First-principles data

Formula  Symmetry  Case  Method  Calculated band gap [eV]  experimental value
GaAlSc$_3$N$_5$  Imm2  -  MN15  3.36  -
C18H12Br4  P-1  -1.2% biaxial strain in the (001) plane  M06-HF  6.72  -
AlCdSbS  R3m  -  DFT-r2SCAN  0.64  -
Cd$_6$S$_5$Te  R3  -0.5% [1$\bar{1}$00] uniaxial strain  EV93  1.57  -
InIr$_4$Ca$_2$Ge$_3$  P$\bar{4}$m2  -3.6% [001] uniaxial strain  DFT-HSE06  0.00  -
HfTa$_3$O$_8$  I$\bar{4}$2m  in the unit cell of Ta$_3$TiO$_8$  DFT-HSE06  0.00  -
OsCl$_4$  Cmmm  -  HSE06+D3  2.09  -
CsTlHg2Sb2  P-3m1  -  r²SCANh  0.19  -
Xe  Fm$\bar{3}$m  -  PBEsol+D3(BJ)  6.06  Xe (solid): band gap 9.3 eV (at normal density)
Al$_2$NiPt  I$\bar{4}$m2  -  MS-PBEl  0.00  -
RuGaCl6  R-3  +3% biaxial strain in the (0001) plane  DFT-HSE06  1.70  -
SO3  P-421c  -  HSE06+D3(BJ)  7.59  -
TiZnAl  P63/mmc  -1% uniaxial strain along [1-100]  DFT-HSE06  0.00  -
AgSr$_2$O$_2$Br  R$\bar{3}$m  -  DD-r²SCANH  5.21  -
Ta$_7$YO$_{19}$  P$\bar{6}$c2  +1.5% (0001) biaxial strain  DFT-HSE06  4.76  -
Sc$_3$YO$_6$  R$\bar{3}$  -  DFT-HSE06  5.92  -